Simulation summary

bare Ru(0001) slab, reaction Hf(OtBu)4 → C16H35HfO4* + H* (by C-H scission; Hf(OtBu)4 = tetrakis(tert-butoxo)hafnium) at a full inhibitor layer of acetylacetone (enol) (bound by Hacac → C5H7O2* + ½ H2; 2.5 per nm²), less one molecule per cell,, in-plane cell area 1.57 nm² by r2SCAN+rVV10 (remark: not checked against measurements) → transition-state energy (relative to the separated reactants) -0.23 eV, activation barrier (from the adsorbed state) 1.06 eV, shift of the transition-state energy by the inhibitor (inhibited less uninhibited surface, each at its best site) 2.08 eV, reaction energy (from the separated reactants to the adsorbed products) -1.13 eV
mono-F-terminated Si(100)-(2×1) (one F bonded to each dimer atom), etch step (*Si)2(*SiF)Si• + C2F6(g) → (*Si)2(*SiF)SiF + CF3(CF2)(g) (the dangling bond taking F from C2F6), 1.18 nm² slab cell by RPBE//r2SCAN+rVV10 (remark: r2SCAN+rVV10 missed its lab check on barriers; its electronic state is in doubt; semilocal DFT tends to lower or remove radicals' barriers) → activation barrier (from the adsorbed state) 0.95 eV, transition-state energy (relative to the separated reactants) 1.21 eV, reverse barrier (from the adsorbed products) 1.34 eV, overall barrier (largest rise from any state to a later one, desorption included) 1.21 eV
gaseous BiBr3⁻, doublet, anion of: bismuth tribromide by ωB97X-D3(BJ) → Hirshfeld charge on the Bi atom 0.29 e, least positive Hirshfeld charge on one Br atom -0.48 e, most positive Hirshfeld charge on one Br atom -0.32 e, Hirshfeld spin population on the Bi atom 0.83, Hirshfeld spin population on each Br atom 0.06
otherwise bare Si(001)-2×1 with a single-atomic-layer Ge termination, reaction SiH3* → SiH2* + H* (decomposition of an adsorbed fragment; the group's H moves to a surface Ge atom that is three or more bonds from its site, and its Si atom bonds to a surface Ge atom that is two bonds from its site) at the two atoms of one dimer (Ge-SiH3 and Ge-H), in-plane supercell area 2.36 nm² by RPBE//r2SCAN+rVV10 (remark: not checked against measurements) → reaction energy (to the product, at the best site found) -0.03 eV
a-SiO2 with 4.1 OH/nm², etch step (*O)SiF3 + CF2(g) → SiF3-CF2-*O (CF2 inserting into the Si-O back bond; once the site has reacted with 2 HF), reactant-state bonds at one Si centre: r(Si–F) = 1.56/1.57/1.57 Å, r(Si–O) = 1.60 Å, cell area = 1.45 nm² by ωB97M-V//r2SCAN+rVV10 (remark: not checked against measurements; one patch of a glass that a learned potential made; one site of one small amorphous model; the surface is metastable, as it has a lower form) → adsorption energy before reaction (negative if bound) -0.39 eV, reaction energy (from the separated reactants to the product) -0.66 eV, reaction energy (from the separated reactants to the product, at the best site found) -0.76 eV
isolated In atom on substrate-free 1H-MoTe2 single layer with a through-thickness Te divacancy, one Te atom missing from each face at the same lateral site, as adsorbed, periodic sheet model with 61 atoms by HSE06+rVV10 on r2SCAN+rVV10 geometries → highest filled level relative to the vacuum (on the atom's side) -5.05 eV, lowest empty level relative to the vacuum (on the atom's side) -3.99 eV
cubic C (Fd-3m), Si on C's site at the coherent twin boundary on (111), in the q = 0 charge state by r2SCAN meta-GGA (remark: not checked against measurements) → segregation energy (on the site nearest the fault plane, negative if bound) -0.210 eV, change in the fault energy per 1% of sites (estimated for a dilute random solution) -5.9 mJ/m²
gas-phase reaction BiI → Bi + I by a collision-limit estimate on r2SCAN-D4//PBE0-D3(BJ) (remark: not checked against measurements; spin-orbit coupling is treated only roughly) → log10 of an upper bound on the high-pressure rate constant in s⁻¹ (200 °C) -8.0, log10 of an upper bound on the high-pressure rate constant in s⁻¹ (300 °C) -4.1, log10 of an upper bound on the high-pressure rate constant in s⁻¹ (400 °C) -1.3
amorphous Ga2O3, O atom (bonded to 3 Ga; to 4 Ga without the defect; 3.63 Å from the defect) at interstitial H (charge +1; as a hydroxyl; nearest metals Ga at 2.4 Å, Ga at 2.5 Å, Ga at 3.0 Å, Ga at 3.3 Å and Ga at 3.4 Å) by LAK on r2SCAN geometries (remark: such values missed their lab check; a learned potential made the glass) → quadrupole coupling C_Q of ¹⁷O 2.92 MHz
ZrO2 (polar orthorhombic Pca2₁) doped with Sr on 3.12% of the cation sublattice and charge-balanced by vacancies on 1.56% of O sites, stress-free, single Zr31SrO63 special quasirandom structure, collective polarization reversal through the Pbcm intermediate with oxygen crossing the cation planes by r2SCAN+rVV10 (remark: not checked against measurements) → switching barrier 128.0 meV per formula unit, energy of the reversed state relative to the start, with the dopants left in place -0.1 meV per formula unit, spontaneous polarization (half the charge switched along c) 64.5 μC/cm²
alpha-Al2O3 (R-3c), nitrogen substituting for oxygen (N_O), charge 0, spin 1/2, about C2 symmetry, nucleus: Al with 5 O at 1.84 to 2.02 Å and 1 N at 2.02 Å, 2.02 Å from the atom with the most spin, mean of 2 alike by HSE06 hybrid DFT → net spin on the atom (in its Voronoi cell) 0.012 electrons, net s spin on the atom (in its PAW sphere) 0.001 electrons, net p spin on the atom (in its PAW sphere) 0.004 electrons, net d spin on the atom (in its PAW sphere) 0.003 electrons
S vacancy filled by NH2 in a freestanding 2H-MoS2 monolayer by r2SCAN+rVV10 + spin-orbit coupling (remark: such values missed their lab check) → transition level above valence band (+1/0) 0.60 eV, transition level below conduction band (+1/0) 1.13 eV, transition level relative to the vacuum level (+1/0) -5.52 eV, transition level above valence band (0/-1) 1.89 eV, transition level below conduction band (0/-1) -0.16 eV, transition level relative to the vacuum level (0/-1) -4.24 eV
oxygen-deficient Al-doped rutile TiO2 (2 Ti-site Al and 1 O vacancy in 16 f.u.), epitaxial (101) film at a biaxial strain of +1%, most stable of the arrangements tested, P1 structure, in the ideal rutile frame by GGA-PBEsol (remark: not checked against measurements; the rutile cell can't hold a distortion that may lower it; for one orientation of the dopants; undoped rutile TiO2 comes out much too soft; includes local shifts around the defects) → mean polar displacement of Ti along a 0.028 Å, mean polar displacement of Ti along b 0.031 Å, mean polar displacement of Ti along c 0.049 Å
zinc-blende AsGa (F-43m), arsenic-carbon pair (As_Ga–C_As), charge -1, C3v symmetry, local vibrational mode: the highest of 2, 2-fold degenerate by RPBE at r2SCAN's lattice (remark: the cell may be too small) → harmonic wavenumber (64-site cell, one k-point) 529 cm-1
MoSi2(10-11) surface reaction MoO2Br2* → MoOBr2* + O* (hexagonal crystal structure, Si-terminated slab) by RPBE//rev-vdW-DF2 → activation barrier from the adsorbed reactant 0.66 eV, energy of the transition state relative to the gas-phase reactant -0.94 eV
N_Si + H near the Al2O3/Si(001) interface, 3.5 Å into the silicon from its upper (001) interface with Al2O3 (interface 1) by HSE06 hybrid DFT (remark: one site in one model; includes a wider rearrangement of the stack; the passivant doesn't stay bonded at the defect; not checked against measurements) → binding energy (positive if bound) relative to a free H atom (Fermi level at the VBM of Si) 2.56 eV